Simulation summary

At the hybrid DFT (HSE06) level, NaAgAlF6 [P4_2nm] shows a highest Ag on-site moment magnitude within atom-centered spheres of 0.67 μB.

At the hybrid DFT (HSE06) level, RbFeRuCl6 [C2] shows a highest Fe on-site moment magnitude within atom-centered spheres of 4.10 μB and a highest Ru on-site moment magnitude within atom-centered spheres of 0.13 μB.

According to hybrid DFT (HSE06), Rb2V4O9 [P4_2/m] has a highest V on-site moment magnitude within atom-centered spheres of 0.69 μB.

At the hybrid DFT (HSE06) level, MgNiI4 [P2/m] shows a highest Ni on-site moment magnitude within atom-centered spheres of 1.57 μB.

At the hybrid DFT (HSE06) level, Gd3MoO7 [Pnma] shows a highest Gd on-site moment magnitude within atom-centered spheres of 6.88 μB and a highest Mo on-site moment magnitude within atom-centered spheres of 0.50 μB.

According to hybrid DFT (HSE06), Ti2Si2O7 [C2/m] has a highest Ti on-site moment magnitude within atom-centered spheres of 0.73 μB.

At the hybrid DFT (HSE06) level, Na2PbNiO4 [P2/m] shows a highest Ni on-site moment magnitude within atom-centered spheres of 1.72 μB.

At the hybrid DFT (HSE06) level, Sr6Ti3MoO14 [Pmm2] shows a highest Mo on-site moment magnitude within atom-centered spheres of 0.90 μB.

According to hybrid DFT (HSE06), UTiBr6 [C2/m] has a highest U on-site moment magnitude within atom-centered spheres of 2.09 μB and a highest Ti on-site moment magnitude within atom-centered spheres of 1.46 μB.

According to hybrid DFT (HSE06), Co5RhO8 [R-3m] has a highest Co on-site moment magnitude within atom-centered spheres of 2.49 μB.

According to hybrid DFT (HSE06), Cs4TlCa3Br12 [Im-3m] has a highest Tl on-site moment magnitude within atom-centered spheres of 0.28 μB.

According to hybrid DFT (HSE06), CoFe3V2(PO4)6 [P1] has a highest Fe on-site moment magnitude within atom-centered spheres of 4.01 μB, a highest Co on-site moment magnitude within atom-centered spheres of 3.09 μB, a highest V on-site moment magnitude within atom-centered spheres of 1.59 μB and a highest O on-site moment magnitude within atom-centered spheres of 0.12 μB.

According to hybrid DFT (HSE06), Cs2MgV3F12 [C2/m] has a highest V on-site moment magnitude within atom-centered spheres of 1.90 μB.

According to hybrid DFT (HSE06), Li2NbI6 [R-3] has a highest Nb on-site moment magnitude within atom-centered spheres of 0.79 μB.

At the hybrid DFT (HSE06) level, Cs2MnBr2Cl4 [I4/mmm] shows a highest Mn on-site moment magnitude within atom-centered spheres of 3.29 μB.

At the hybrid DFT (HSE06) level, Na3CrCl6 [P-31c] shows a highest Cr on-site moment magnitude within atom-centered spheres of 2.79 μB.